With r²SCAN + T-matrix and Boltzmann transport, we obtain for an Ag substitutional in diamond (carbon) (neutral defect with 3 unpaired electrons) (remark: this method missed its lab check; leaves out scattering by the defect's spin or reorientation) a defect concentration n$_{d}$ that lowers κ$_{L}$ by 10% at room temperature of 1.5e+18 cm^-3 and a defect concentration n$_{d}$ that lowers κ$_{L}$ by 50% at room temperature of 2.1e+19 cm^-3.

With RPBE, we obtain for a Si dangling bond (backed by two Si and one Ge, a model of the Pb1 centre) near the interface of SiO$_{2}$ on biaxially strained Si$_{0.75}$Ge$_{0.25}$(001) (in-plane lattice constant of Si) (1.0 Å into the Si0.75Ge0.25 from interface 1, total charge 0, reaction: Si• + HF → Si-F + H) (remark: one path at one site in one model; a route with other bond changes is lower; an end point may not be fully relaxed; more than one step, with one saddle converged; the path dips below its start; not checked against measurements) a forward reaction barrier of 1.71 eV.

Calculations on AlN:Zn (layered hexagonal, planarity enforced, Zn = 12.5% of cations, compensating V_N = 4.17% of N sites) (zero stress, one Al$_{42}$Zn$_{6}$N$_{46}$ special quasirandom structure (SQS)) with DFT-LDA (remark: not checked against measurements) yield a ΔE relative to wurtzite of 167.1 meV per formula unit.

Calculations on the coincidence interface of Mo(110) with N-terminated TiN(111) (surface cell ratio 14:13, misorientation 0.8°, ε1 = 0.2% and ε2 = -2.7% in TiN) with r2SCAN meta-GGA (remark: this method missed its lab check; an idealized interface) yield a work of adhesion of 4.75 J m⁻² and a work of separation for a clean split at the interface, with no atoms transferred between the faces of 5.24 J m⁻².

Calculations on the aqueous equilibrium [Ge(H2PO4)(OH)3(H2O)] ⇌ [Ge(HPO4)(OH)3]⁻ + H2O + H⁺ (ligand, in any protonation state: phosphate) with ωB97M-V/SMD//B3LYP-D4 with 12 explicit outer waters plus a DLPNO-CCSD(T) correction found without them (remark: the same calculation in ωB97M-V/SMD missed its lab check; the method's mean absolute error on like measurements is 1.9 log units) yield a pKa (25 °C) of 2.7.

With ωB97X-D3(BJ), we obtain for the transition state of the gas-phase reaction HfCp2Cl2 + Si(OH)2(OSiH3)2 → Hf(OSi(OH)(OSiH3)2)CpCl2 + CpH (singlet path; second reactant: a molecular model of a geminal silanol; surface modeled: silica) a Hf-C distance (breaking bond) of 2.56 angstrom, a Mayer bond order for the Hf-C bond being cleaved of 0.76, a H-O distance (breaking bond) of 1.27 angstrom, a Mayer bond order for the H-O bond being cleaved of 0.32, an interatomic distance R(Hf-O) of the incipient bond of 2.08 angstrom and a Hf–O Mayer bond order (forming bond) of 0.65.

Calculations on the aqueous half-reaction [Ge(OH)5]⁻ + 2 H⁺ + 2 e⁻ ⇌ [Ge(OH)3]⁻ + 2 H2O with r²SCAN-D4/SMD//B3LYP-D4 with no outer waters (remark: the same calculation in ωB97M-V/SMD missed its lab check; the method's mean absolute error on like measurements is 0.26 V) yield an E° vs SHE of -0.24 V.

Calculations on vacancy-compensated La-doped Pca2₁ Hf$_{0.5}$Zr$_{0.5}$O$_{2}$, La on 6.25% of cation sites and vacancies on 1.56% of O sites (zero stress, one Hf$_{15}$Zr$_{15}$La$_{2}$O$_{63}$ SQS supercell, coherent switching path through the t-phase) with DFT (PBEsol) (remark: the same calculation in r2SCAN+rVV10 missed its lab check; the tetragonal structure is distorted; real films switch at far lower fields) yield a homogeneous-switching coercive field from the path's steepest slope, forward of 16.9 MV/cm and an intrinsic coercive field from the maximum slope of the switching path, backward of 7.5 MV/cm.

With CCSD(T)//ωB97X-D3(BJ), we obtain for the gas-phase dissociation TaCl2 → TaCl + Cl (remark: not checked against measurements; includes a large, rough spin-orbit shift; a ground state's spin is unsure) a bond dissociation energy at 0 K of 5.01 eV.

Calculations on tBuOH adsorbed on β-Si3N4(0001) with 6.0 NH2 and 6.0 NH per nm² (undissociated, 0.67 molecules/nm²) with HSE06-D3//r²SCAN+rVV10 (remark: not checked against measurements) yield an adsorption energy E$_{ads}$ (negative = exothermic) of -0.58 eV.

Calculations on a molecule of O$_{2}$ occupying an interstice of a low-density amorphous InGaZnO$_{4}$ network (mass density 5.53 g/cm³) (E$_{F}$ = E$_{CBM}$, with respect to O$_{2}$(g), site bordering a void, geometry at charge 0: spin-triplet O$_{2}$, both O atoms without metal bonds) with r2SCAN meta-GGA (remark: a learned potential made the glass; not checked against measurements, and a related check on crystals missed; without dispersion; one site in one model; includes a lasting rearrangement of the glass) yield an E$_{form}$, charge state 0 of 0.08 eV and an E$_{form}$, charge state -2 of -1.01 eV.

Calculations on defect complex of an oxygen vacancy and an added hydrogen atom near the a-Al$_{2}$O$_{3}$/a-In$_{3}$GaZn$_{2}$O$_{8}$ heterointerface (0.4 Å into the a-Al$_{2}$O$_{3}$ from interface 2) with HISS (remark: one site in one model; shallow levels aren't counted; the passivant doesn't stay bonded at the defect; a nearby site is lower; a lower state of another sort isn't counted; includes a wider rearrangement of the stack; its depth differs with its charge) yield a stable charge state at the VBM of amorphous In$_{3}$GaZn$_{2}$O$_{8}$ of 3 e and a charge state of lowest formation energy at the conduction band minimum of amorphous In$_{3}$GaZn$_{2}$O$_{8}$ of 1 e.

With r2SCAN meta-GGA, we obtain for Cu migration by the vacancy mechanism in TaN (P-6m2) (on Ta's site, paired with a vacancy of Ta, rich limits set by the pure elements or spontaneous vacancies, ignoring other compounds) (remark: this method missed its lab check; diffusion in real samples may be far faster) a diffusion activation energy at the equilibrium vacancy concentration under Ta-rich conditions of 5.91 eV and a diffusion activation energy at the equilibrium vacancy concentration under N-rich conditions of 3.26 eV.

With r2SCAN meta-GGA, we obtain for chlorine trapped by the copper vacancy in tetragonal copper dialuminide (CuAl$_{2}$) (I4/mcm) (Cl coordinated by 4 Al and 2 Cu, one Al atom displaced from its own site onto the Cu sublattice) (remark: not checked against measurements) a binding energy E$_{b}$ between the vacancy and the Cl interstitial (zero-point vibrations omitted, positive if binding is favourable) of 0.73 eV and an interstitial Cl–vacancy binding energy including zero-point energy (positive = attractive) of 0.73 eV.

With HSE06 ΔSCF on r²SCAN+rVV10 geometries, we obtain for a surface Si atom (bonded to 2 O and C, and to C of the adsorbate; 1.8 Å below the adsorbate-free surface's top heavy atom) beside reacted AlMe3 (split into C2H6Al (on O) and CH3 (on Si)) on amorphous SiO2 with 4.1 Si-CH3 per nm² (coverage 0.69 per nm²) (remark: its lab check passed, but had no case like this; one small patch, and a learned potential made the glass; other products may be lower) a Si 2p3/2 binding energy (referenced to the vacuum level of the adsorbate-free surface, calibrated to one measured line) of 106.84 eV and a Si 2p3/2 binding energy shift relative to the substrate peak of -1.27 eV.

Calculations on PH* on the Si-terminated RhSi(011) surface (MnP structure type, axes b < a < c) with rev-vdW-DF2 yield a Bader net charge Q$_{ads}$ of -0.33 e, a work function shift on adsorption at 1 adsorbate per 1.58 nm² of -0.02 eV and a highest harmonic vibrational frequency of the adsorbate of 2219 cm-1.

Calculations on the reaction SiHCl3(g) → SiHCl2* + Cl* (dissociative adsorption; the two halves go to the two atoms of one dimer) at whichever two nearby dimer atoms give the lowest path (bare Ge and bare Ge) on clean Ge(001)-2×1, strained by −3.0% in its plane (2.41 nm² cell) with rev-vdW-DF2//r²SCAN+rVV10 (remark: r2SCAN+rVV10 missed its lab check on barriers) yield a surface reaction barrier from the adsorbed reactant, E$_{act}$ of 0.44 eV, a transition state energy with respect to the isolated reactants of 0.09 eV, a backward reaction barrier of 1.42 eV and an energetic span of the reaction path (largest rise from any state to a later one) of 0.44 eV.

Calculations on the gas-phase reaction WCl5(NiPr2) → WCl5 + NiPr2 with PBE0-D3(BJ) (remark: not checked against measurements; spin-orbit coupling is treated only roughly) yield a ΔH$_{diss}$(298 K) of the bond of 169.5 kJ/mol and a reaction entropy at 298 K and 1 bar of 219 J/(mol K).

With PBE0-D3(BJ)//ωB97X-D3(BJ), we obtain for gaseous AsH2(OMe) (name: methoxyarsine) (remark: not checked against measurements; the ion is at best metastable) an EA_adiab of -0.29 eV and a negative-ion vertical detachment energy of 0.73 eV.

Calculations on the gas-phase reaction CH3CH2SH + Si(OH)(OSiH3)3 → H2O + Si(OSiH3)3(SCH2CH3) (second reactant: a molecular model of a lone silanol; surface modeled: silica) with transition-state theory with Eckart tunneling on PW6B95-D3(BJ)//ωB97X-D3(BJ) (remark: not checked against measurements) yield a log10(k$_{∞}$/cm³ molecule⁻¹ s⁻¹) at 100 °C of -36.3, a log10(k$_{∞}$/cm³ molecule⁻¹ s⁻¹) at 200 °C of -32.3, a log10(k$_{∞}$/cm³ molecule⁻¹ s⁻¹) at 300 °C of -29.6 and a log10(k$_{∞}$/cm³ molecule⁻¹ s⁻¹) at 400 °C of -27.6.

Calculations on the reaction N-H* + hexyne → N-(hexyne·H)* (hexyne = 3-hexyne) on AlN(0001), with NH2 on three in four of the top Al atoms and NH3 on the rest (1.00 nm² cell) with optB88-vdW//r²SCAN+rVV10 (remark: r2SCAN+rVV10 missed its lab check on barriers; a higher saddle may lie on the way; a lower path may exist; the polar slab has an unscreened field) yield an E$_{TS}$ − E$_{IS}$, with the adsorbed state as initial state (IS) of 1.90 eV and a TS energy relative to separated reactants of 1.24 eV.

Calculations on SiCl4 adsorbed on GaN(10-10), with one OH on each top Ga and one H on each top N (coverage 1.01 per nm², intact) with HSE06-D3//r²SCAN+rVV10 (remark: not checked against measurements; at best metastable, as a reacted form is lower in r2SCAN+rVV10) yield an adsorption energy E$_{ads}$ (negative = exothermic) of -0.84 eV.

With PBE0-D3(BJ)/SMD//B3LYP-D4, we obtain for the hydrolysis in liquid water of the Si–C linkage of a Si(CH$_{3}$)$_{3}$-CH$_{3}$ cluster representing a low-dielectric-constant organosilicate (3 further explicit waters, in pure water, dissociative path) (remark: this method missed its lab check; the change with temperature is unreliable) a log10 of the per-bond transition state theory rate in s⁻¹ at 80 °C in pure H2O of -19.8 and a log10 of the per-bond transition state theory rate in s⁻¹ at 160 °C in pure H2O of -14.9.

Calculations on Ag on the Si site at the Σ11 (113)[1$\bar{1}$0] symmetric tilt grain boundary in fluorite CoSi$_{2}$ (one segregated atom for every 0.94 nm² of boundary) with r2SCAN meta-GGA (remark: not checked against measurements) yield a segregation energy at the most stable site, relative to a substitutional site in bulk CoSi$_{2}$ (negative = favorable segregation) of -1.53 eV.

With HSE06 + transition-state theory with r²SCAN prefactors, we obtain for oxygen vacancy in amorphous indium–zinc oxide (In:Zn atomic ratio 2:1) (number of atoms: 168, sample index: 3) (remark: a learned potential made the glass; not checked against measurements; corrected for the glass's own relaxation; a lower path may be missing) a log10 diffusion coefficient (cm²/s) of the defect with charge +2 at T = 100 °C of -16.6, a log10 diffusion coefficient (cm²/s) of the defect with charge +2 at T = 200 °C of -13.1, a log10 diffusion coefficient (cm²/s) of the defect with charge +2 at T = 300 °C of -10.9 and a log10 diffusion coefficient (cm²/s) of the defect with charge +2 at T = 400 °C of -9.4.

With r2SCAN meta-GGA, we obtain for interstitial F at the coherent twin boundary on (111) in Cu (Fm-3m) (remark: not checked against measurements) a defect–fault interaction energy at the energetically preferred fault site, negative if attractive of -0.134 eV.

Calculations on an isolated pair of neutral Li and Si atoms (lowest electronic state found, classical scattering by the repulsive part of the potential, by centre-of-mass energy) with scalar-relativistic LDA (remark: not checked against measurements) yield a transport cross-section σ$_{tr}$ at E = 100 eV of 1.34 Å², a transport cross-section σ$_{tr}$ at E = 300 eV of 0.644 Å², a transport cross-section σ$_{tr}$ at E = 1000 eV of 0.218 Å² and a transport cross-section σ$_{tr}$ at E = 3000 eV of 0.0657 Å².

With HSE06 hybrid DFT, we obtain for S on O's site in alpha-Al2O3 (R-3c) (net spin 1 μB at charge +3 and 0 μB at charge +2, in a metastable form at charge +2) (remark: it has rearranged away from the named sites; one charge is never the lowest (negative U); such energies were too low in their lab check) a vertical photoluminescence energy for electron capture at charge +3 of 3.46 eV, a Franck-Condon photoionization energy for electron release from charge +2 of 8.07 eV and a vertical valence-band-to-defect transition energy, initial charge +3 of 4.66 eV.

With HSE06 hybrid DFT, we obtain for an O-vacancy defect near the Hf$_{0.5}$Zr$_{0.5}$O$_{2}$(100) (orthorhombic)/SiO$_{2}$ (amorphous) interface (site 4.5 Å inside orthorhombic Hf$_{0.5}$Zr$_{0.5}$O$_{2}$, counted from interface 2, coordinated to 1 Hf and 2 Zr) (remark: one site in one model; this method missed its lab check; includes rebonding) a vertical level above valence band of orthorhombic Hf0.5Zr0.5O2 (charge +2 to +1) of 4.86 eV, a Franck-Condon shift in the final state of the +2 → +1 charge transition of 1.19 eV, a vertical level above valence band of orthorhombic Hf0.5Zr0.5O2 (charge +1 to +2) of 2.31 eV, a Franck-Condon shift in the final state of the +1 → +2 charge transition of 1.35 eV and a mass-weighted atomic displacement on charge capture or emission, ΔQ (+2/+1) of 11.4 amu^½ Å.

Calculations on Cu2HfIn (Fm-3m) (r2SCAN structure) with r²SCAN + Boltzmann transport with a constant mean free path (remark: this method missed its lab check) yield a low-field ordinary Hall constant at 295 K (positive if hole-like) of -2.56 ×10⁻¹⁰ m³/C.

Calculations on PuNi3-type YIr$_{3}$ (cell and coordinates from the r²SCAN meta-GGA) with LAK yield a Fermi velocity averaged over the Fermi surface of 2.90 ×10⁵ m/s.

With r2SCAN meta-GGA, we obtain for an O interstitial defect in cubic trinickel silicide (Ni$_{3}$Si) (Pm$\bar{3}$m) (energetically preferred site, O with 1 Si and 3 Ni neighbors) a smallest ħω of the three localized O modes in a rigid host lattice of 71 meV, an intermediate ħω of the three localized O modes in a rigid host lattice of 71 meV and a vibrational quantum hν of O in a rigid host (stiffest of three modes) of 85 meV.